According to DD-PBE0 on HSE06 geometries, the fluorine–vacancy complex (FO–VO) in baddeleyite-type HfO2 (charge -2, spin 1/2, on the O site with 4 Hf at a mean 2.20 Å and the O site with 3 Hf at a mean 2.08 Å, about C1 symmetry, nucleus: Hf with 7 O at 2.06 to 2.23 Å, 3.95 Å from the atom with the most spin) (remark: hardly checked against measurements for such a metal; the orbital term is left out, and may be large; the isotropic part lacks core polarization) has an isotropic ¹⁷⁷Hf hyperfine coupling a of 21.9 MHz and an axial ¹⁷⁷Hf hyperfine coupling b (A∥ = a + 2b) of -0.80 MHz.
According to PBEsol on HSE06 geometries, a germanium substitutional on hafnium (GeHf) in hafnon (HfSiO4) (charge -1, spin 1/2, about C2v symmetry, nucleus: Hf with 8 O at 2.10 to 2.26 Å, 6.59 Å from the atom with the most spin, mean of 4 alike) (remark: this charge is never the stable one; the isotropic part lacks core polarization) has an isotropic ¹⁷⁷Hf hyperfine coupling a of 4.35 MHz and an axial ¹⁷⁷Hf hyperfine coupling b (A∥ = a + 2b) of 0.27 MHz.